Computed values

Pd5Au (100) [C2/m] (t_film = 9.0 Å) was studied in HSE12 (remark: doubtful: it includes the strain energy of another functional's geometry), where its surface energy equals 1.23 J/m2. Within LDA, TiAgAl2 (110) [P4mm] (t_film = 4.2 Å) (remark: doubtful: it includes the strain energy of another functional's geometry) is found to have a surface energy of 1.51 J/m2. Within r2SCAN+D3(BJ), HgHI [P1] is found to have a formation energy of -0.28 eV/atom. Within r2SCAN, SrCaSe3S [Aem2] is found to have a bulk modulus of 50 GPa. Within r2SCAN+rVV10, CoAsTe [P213] is found to have a mean electron effective mass of 5.79 m_e. Within PBEsol, SrPb5Te6 [P-31m] is found to have a formation energy of -0.54 eV/atom. A freestanding sheet of In3Ga3S2Te4 [Cm] (number of layers: 3) was studied in revTPSS, where its electron affinity equals 4.08 eV. Within r2SCAN, a substitutional vanadium impurity at the niobium site (site 3 of 6) in Nb14WPt [Cmmm] (site fraction 1/28) is found to have a lattice constant a of 6.524 Å, a lattice constant b of 9.373 Å, a lattice constant c of 9.141 Å, a mean distance from the doped site to its 8 nearest neighbours of 2.810 Å and a change in volume per atom of -0.737 %. Within r2SCAN+SOC, Sr2IrGe (110) [Amm2] (t_film = 9.5 Å) is found to have a work function of 2.96 eV. The (010) surface of La5Sn2Ge [Pbam] (12.7 Å film) was studied in mBEEF, where its work function equals 2.75 eV. Cu4Si2SeS5 [Cm] was studied in SCAN0 (remark: doubtful: it includes the strain energy of another functional's geometry), where its energy of mixing from Cu2SiS3 and Cu2SiSe3 in the Cmc21 structure equals 0.685 meV/atom. ZrTa5Ru6 [P2/m] was studied in rMS-RPBEl, where its density of states within about 0.4 eV of the Fermi level equals 0.671 states/eV per atom. AgAt (110) [F-43m] (t_film = 11.7 Å) was studied in PBEsol (remark: doubtful: the cells may differ in a second way, such as a distortion that only some of them made, so their differences needn't come from the stated change), where its ionization energy equals 5.44 eV. Within r2SCAN, Zr2CoGe (100) [P21/m] (t_film = 10.1 Å) is found to have a density of states within about 0.2 eV of the Fermi level of 0.687 states/eV per atom. The neutral Na_Sr defect in NaSr2RuO6 [P21/c] (40 atoms per supercell, pure elements as reference) was studied in SevenNet-0 (machine-learned potential), where its formation energy equals 4.02 eV. The neutral Pb_Te defect in PbTe2 [Pa-3] (24-atom supercell, Pb-rich conditions) was studied in PBEsol, where its formation energy equals 0.50 eV. Within r2SCAN, YScRuAg [P4mm] is found to have a lattice constant a of 3.335 Å and a lattice constant c of 7.155 Å. Within LDA, BaNiGe (100) [Pnma] (t_film = 5.9 Å) is found to have a density of states within about 0.2 eV of the Fermi level of 0.712 states/eV per atom. Within PBEsol, the Fe_Co defect in Ru6CoCuAl8 [P4/mmm] (site fraction 1/4) is found to have a substitution energy of 0.43 eV. NaHfZr2O6 [Cm] was studied in SevenNet-0 (machine-learned potential), where its bulk modulus equals 124 GPa. Co3Ag2Al [C2/m] was studied in WC, where its computed band gap equals 0.00 eV. Ca3Pd4Bi2 [C2/m] was studied in HSE06 (remark: doubtful: it includes the strain energy of another functional's geometry), where its formation energy equals -0.82 eV/atom. Within vdW-DF3-opt1, Cs2SnBr4I2 (100) [I4/mmm] (t_film = 11.9 Å) (remark: doubtful: it includes the strain energy of another functional's geometry) is found to have a surface energy of 0.17 J/m2. rutile WO2 (101) [P42/mnm] (t_film = 9.4 Å) was studied in r2SCAN, where its surface energy equals 1.09 J/m2.